Calculated properties

Mg3Te2Se2 (P21/c) (gap: HSE06, wavelength: 589, thickness: 500) was studied in an independent-particle absorption spectrum (r2SCAN, shifted to HSE06's gap), where its calculated absorption onset relative to the band gap equals 0.33 eV, its refractive index at a wavelength of 589 nm equals 2.58 and its birefringence value (Δn) at λ = 589 nm equals 0.212.
Within r2SCAN, the (110) surface of CdP2 (Pna21) is found to have a surface energy σ of 0.6 J/m^2.
TlCuThTe3 (Pnma, orthorhombic) (temperature: 300) was studied in HSE06, where its phonon thermal conductivity in the direction of highest conductivity at 300 K from HSE06 Boltzmann transport calculations equals 0.64 W/m·K, its isotopically pure mean κL at 300 K (HSE06, BTE) equals 0.56 W/m·K, its 4ph share of the total scattering rate of heat-carrying phonons at 300 K (HSE06 phonon BTE) equals 11.3 %, its Λ50 at 300 K (phonon BTE, HSE06) equals 19.2 nm, its BTE-calculated a-axis lattice thermal conductivity κL at T = 300 K at the HSE06 level equals 0.51 W/m·K and its lattice contribution to the thermal conductivity along b at 300 K (Boltzmann transport, HSE06 hybrid functional) equals 0.64 W/m·K.
K4ZnSeS2 (P-1, triclinic) was studied in HSE06, where its calculated smallest direct gap equals 3.02 eV, its ρ equals 2.59 g/cm3 and its energy above the convex hull of competing phases equals 54 meV per atom.
ScTiOs2 (221) (Fm-3m, cubic) was studied in PBEsol, where its surface energy σ equals 2.9 J/m^2.
Bi2O3 (I-43m, cubic) was studied in r2SCAN, where its calculated band gap equals 0.4 eV. In experiments on Bi2O3 (α, monoclinic, P21/c), the band gap is 2.8 eV.
Within r2SCAN, Zr3TiSbTe3 (P-6m2, hexagonal) is found to have a maximum local moment m_max of 0.72 μB, a volume magnetization μ0M of 0.00 T, an absolute DOS spin polarization at EF of 0.00 % and a min(E_non-FM) − EFM of -13 meV per magnetic atom.
Within r2SCAN, V2C (0001) (P-3m1, trigonal) is found to have a surface energy σ of 3.0 J/m^2.
delafossite CuAlO2 (R-3m, rhombohedral) was studied in fully quasi-harmonic phonons in HSE06 (with r2SCAN's k-mesh correction), where its full-QHA orientation-averaged linear expansion coefficient αL at 300 K with the HSE06 hybrid functional equals 6.4 ppm/°C. In experiments on it, the linear thermal expansion coefficient is 11.2 10⁻⁶/K (delafossite, along a, 298 to 1273 K).
Within r2SCAN, NaTl2AgMo9Se11 (P-1, triclinic) is found to have a BTE-calculated LTC along the a axis at 300 K using r2SCAN of 0.30 W/m·K, a lattice thermal conductivity along the b axis at 300 K (BTE, r2SCAN) of 0.28 W/m·K, a c-axis κ_lat at 300 K from first-principles Boltzmann transport (r²SCAN) of 0.33 W/m·K, a phonon mean free path at which the normalized cumulative κL reaches 0.5 (BTE with r2SCAN, T = 300 K) of 2.7 nm, an isotopically pure average lattice thermal conductivity at 300 K (r2SCAN, BTE) of 0.32 W/m·K and a Γ_4ph/Γ_total of heat-carrying phonons at 300 K (r2SCAN, BTE) of 20.5 %.
Ti3MoC4 (R-3m, rhombohedral) was studied in r2SCAN, where its ρ equals 5.91 g/cm3, its energy above the convex hull of competing phases equals 7 meV per atom, its energy of cohesion equals 7.08 eV/atom and its DOS at the Fermi level equals 0.11 per eV per atom.
Within r2SCAN, CoAl(BO3)2 (R-3, rhombohedral) is found to have a volume per atom of 8 A^3/atom.
Within r2SCAN, Cs9Pt3In5 (P-6m2, hexagonal) is found to have an E_form of -0.3 eV/atom.
Within r2SCAN+rVV10, YCrB4 (041) (Pbam, orthorhombic) is found to have a vacuum work function of 4.1 eV.
Within r2SCAN, Na2Al4O7 (P-3, trigonal) is found to have a net magnetization of 0.0 μ_B/atom.
Within r2SCAN, TlRh5S8 (C2/m, monoclinic) is found to have an elastic shear modulus of 34 GPa and a tensile modulus of 90 GPa.
Within r2SCAN, the (011) surface of Mo2Ir3B5 (Imm2) is found to have a surface energy σ of 3.2 J/m^2.
AlSbO4 (Cmm2, orthorhombic) was studied in r2SCAN, where its volume per atom equals 10 A^3/atom.
K4Zn7Sn6Sb10 (R3c, rhombohedral) was studied in HSEsol, where its calculated band gap equals 0.5 eV.
HgGa2Al2 (R-3m, rhombohedral) was studied in r2SCAN+rVV10, from the Fermi surface, where its average unscreened plasma frequency equals 8.75 eV.
KPbLaSn2Te5 (R3m) was studied in HSE06+D3, where its volume per atom equals 34 A^3/atom.
Li6Mg2SnSe6 (R-3, rhombohedral) was studied in r2SCAN, where its ρ equals 3.80 g/cm3, its energy above the convex hull of competing phases equals 51 meV per atom and its energy of cohesion equals 3.35 eV/atom.
Ba4CaSnNb2O12 (R-3m, rhombohedral) was studied in r2SCAN, where its elastic shear modulus equals 79 GPa and its tensile modulus equals 199 GPa.
The (210) surface of CoPtSi (Pnma) was studied in r2SCAN, where its vacuum work function equals 4.9 eV.